| compound | symmetry | functional | result |
|---|---|---|---|
| Ga6AsP5 | C222, orthorhombic | HSE | calculated Eg^dir 2.208 eV |
| Rh8Cu | I4/mmm | GGA-PBEsol | crystal density 12.26 g cm⁻³; nearest-neighbor distance averaged over all atoms 2.650 angstrom; cell parameter a 7.984 angstrom; lattice constant c 3.769 angstrom; ⟨dNN⟩ (Rh site, 12-fold coordination) 2.662 angstrom |